{"compound": "CaPb", "space_group": "Pm-3m", "method": "r2SCAN, for the best-conducting or the mean polarisation", "ħω_p of the lowest plasmon (most conductive polarisation or polarisation average) [eV]": 11.99}
{"compound": "MgHgIn", "space_group": "P4mm", "method": "r2SCAN, for the best-conducting or the mean polarisation", "ħω_p of the lowest plasmon (most conductive polarisation or polarisation average) [eV]": 10.17}
{"compound": "BaSi2", "space_group": "P6/mmm", "method": "r2SCAN, for the best-conducting or the mean polarisation", "ħω_p of the lowest plasmon (most conductive polarisation or polarisation average) [eV]": 2.32}
{"compound": "tetragonal GaLiMg2", "space_group": "I4/mmm", "method": "r2SCAN, for the best-conducting or the mean polarisation", "ħω_p of the lowest plasmon (most conductive polarisation or polarisation average) [eV]": 12.21}
{"compound": "trigonal Nb3RbS6", "space_group": "P-3m1", "system": "wavelength: 555, thickness: 200", "method": "r2SCAN, for the best-conducting or the mean polarisation", "remark": "above a zero of ε1 at 1.32 eV that is too damped to count", "ħω_p of the lowest plasmon (most conductive polarisation or polarisation average) [eV]": 8.14}
{"compound": "rhombohedral Cu4Li2Na2S5", "space_group": "R-3m", "method": "r2SCAN, for the best-conducting or the mean polarisation", "ħω_p of the lowest plasmon (most conductive polarisation or polarisation average) [eV]": 2.00}
{"compound": "Ca2Po5Te", "space_group": "P4/mmm", "method": "r2SCAN, for the best-conducting or the mean polarisation", "ħω_p of the lowest plasmon (most conductive polarisation or polarisation average) [eV]": 3.01}
{"compound": "Ca2ZnGa2", "space_group": "Cmcm", "method": "r2SCAN, for the best-conducting or the mean polarisation", "ħω_p of the lowest plasmon (most conductive polarisation or polarisation average) [eV]": 12.48}
{"compound": "Li3Ge", "space_group": "Fm-3m", "system": "wavelength: 555, thickness: 10", "method": "PBEsol, for the best-conducting or the mean polarisation", "ħω_p of the lowest plasmon (most conductive polarisation or polarisation average) [eV]": 2.17}
{"compound": "cubic AgIn2Pd3Ti2", "space_group": "Pn-3m", "method": "r2SCAN, for the best-conducting or the mean polarisation", "remark": "above a zero of ε1 at 1.47 eV that is too damped to count", "ħω_p of the lowest plasmon (most conductive polarisation or polarisation average) [eV]": 12.33}
{"compound": "orthorhombic Au2K3Pt", "space_group": "Cmcm", "method": "r2SCAN+rVV10, for the best-conducting or the mean polarisation", "ħω_p of the lowest plasmon (most conductive polarisation or polarisation average) [eV]": 5.42}
{"compound": "orthorhombic B2N2Tl", "space_group": "Pmc21", "method": "r2SCAN+rVV10, for the best-conducting or the mean polarisation", "ħω_p of the lowest plasmon (most conductive polarisation or polarisation average) [eV]": 3.41}
{"compound": "1T-SiTe2", "method": "r2SCAN+rVV10, for the best-conducting or the mean polarisation", "ħω_p of the lowest plasmon (most conductive polarisation or polarisation average) [eV]": 17.65}
{"compound": "NiPt2Zn3Sn3", "space_group": "I-4m2", "method": "r2SCAN, for the best-conducting or the mean polarisation", "remark": "above a zero of ε1 at 2.67 eV that is too damped to count", "ħω_p of the lowest plasmon (most conductive polarisation or polarisation average) [eV]": 14.77}
{"compound": "tetragonal BaCd4Mg4", "space_group": "I4/mmm", "method": "r2SCAN+rVV10, for the best-conducting or the mean polarisation", "ħω_p of the lowest plasmon (most conductive polarisation or polarisation average) [eV]": 8.79}
{"compound": "SrCd4", "space_group": "I4/mmm", "system": "wavelength: 300, thickness: 10", "method": "PBEsol, for the best-conducting or the mean polarisation", "ħω_p of the lowest plasmon (most conductive polarisation or polarisation average) [eV]": 7.82}